DFT results

According to PET-OMAD-S (machine-learned potential), ordered PbS0.8Te0.2 [C2/m] has a bulk modulus of 49 GPa.
At the PBEsol level, Cu2Ru3W [P4/mmm] shows a bulk modulus of 254 GPa.
According to PET-OMat-S+D3(BJ) (machine-learned potential), Nowotny–Juza ZnLiN has a bulk modulus of 126 GPa.
According to PET-OMat-S (machine-learned potential), AuNa3Se2 [R-3c] has a bulk modulus of 23 GPa.
At the SevenNet-l3i5 (machine-learned potential) level, AgMgAlTe3 [Cm] shows a bulk modulus of 38 GPa.
According to SevenNet-0 (machine-learned potential), GaAlSe5 [I-4] has a bulk modulus of 18 GPa.
According to MACE-MPA-0 (machine-learned potential), CaLa2SnO6 [R3] has a bulk modulus of 98 GPa.
According to Hartree-Fock, ZnHgMgSe3 [P3m1] has a bulk modulus of 51 GPa.
At the PET-OMAD-S (machine-learned potential) level, BeCdSi2P4 [I-4] shows a bulk modulus of 88 GPa.
At the PET-MAD-S 1.6+D3(BJ) (machine-learned potential) level, RbBe2F5 [C2] shows a bulk modulus of 24 GPa.
At the optB88-vdW level, Pb3CdSe3Te [R3m] shows a bulk modulus of 46 GPa.
At the PET-MAD-S 1.6 (machine-learned potential) level, Rh2Mo4Nb5Ta [I4/mmm] shows a bulk modulus of 182 GPa.
At the MACE-MPA-0 (machine-learned potential) level, KCs4ClI4 [Immm] shows a bulk modulus of 9 GPa.
At the PBEsol level, In2AgBaGe [Imm2] shows a bulk modulus of 52 GPa.
At the HSE06 level, RhMnBaP2 [I-4m2] shows a bulk modulus of 91 GPa.
At the SevenNet-0 (machine-learned potential) level, CuVTiTa [Ama2] shows a bulk modulus of 164 GPa.
At the r²SCAN level, Al9Sc2Zr [P-3m1] shows a bulk modulus of 100 GPa.
According to PET-OMat-S (machine-learned potential), NbMo4 [R-3m] has a bulk modulus of 234 GPa.
According to PBEsol, Be2HgCdTe4 [P3m1] has a bulk modulus of 47 GPa.
At the PBEsol level, Ba2SrIn2As2P2 [Cm] shows a bulk modulus of 42 GPa.
According to PBEsol, YIr2Zn [R3m] has a bulk modulus of 127 GPa.
According to PBEsol, ordered Pt3In0.5Al0.5 [P4/mmm] has a bulk modulus of 239 GPa.
At the PET-OMat-S (machine-learned potential) level, ZnCd4SeTe4 [R3m] shows a bulk modulus of 37 GPa.
According to SevenNet-l3i5 (machine-learned potential), ZnCaPH [R-3m] has a bulk modulus of 60 GPa.
At the PET-OMAD-S (machine-learned potential) level, Li2HgSiSe4 [I-42m] shows a bulk modulus of 36 GPa.
According to PBEsol, Pt4Zn3Al [I4/mmm] has a bulk modulus of 204 GPa.
According to HSE06, Zn2Au2ZrSr [P-3m1] has a bulk modulus of 70 GPa.
According to PET-OMAD-S (machine-learned potential), Hf4Sc [I4/m] has a bulk modulus of 100 GPa.
At the PBEsol level, Cu4CdCaO6 [Pmm2] shows a bulk modulus of 77 GPa.
According to PET-OMAD-S (machine-learned potential), AgAuMg2 [I-4m2] has a bulk modulus of 79 GPa.
According to PET-MAD-S 1.6 (machine-learned potential), Zn4SSeTe2 [P3m1] has a bulk modulus of 55 GPa.
At the PET-OMat-S (machine-learned potential) level, CaSeO4 [Pmn21] shows a bulk modulus of 38 GPa.